Simulation summary

Sc6Al2O (P-3m1)
functional: r2SCAN meta-GGA
remark: the magnetic order is undecided
magnetic moment: 0.33 μB per atom

Bi14O20(SO4) (Cm)
functional: HSE06 hybrid DFT
magnetic moment: 0.00 μB per atom

columbite-(Mn) (MnNb2O6)
functional: r²SCAN+rVV10
magnetic moment: 0.00 μB per atom

Be15GeSi16As32 (I-4)
functional: r²SCANh
magnetic moment: 0.00 μB per atom

Sc7SbS5 (Cmcm)
functional: r²SCAN+rVV10
magnetic moment: 0.00 μB per atom

BaPd5Sn3 (Cmcm)
functional: r2SCAN meta-GGA
magnetic moment: 0.00 μB per atom

Cs2SiSe4 (C2/m)
functional: r2SCAN meta-GGA
magnetic moment: 0.00 μB per atom

Sr7CaMn4Ge8O4S24 (Cm)
functional: r2SCAN meta-GGA
magnetic moment: 0.00 μB per atom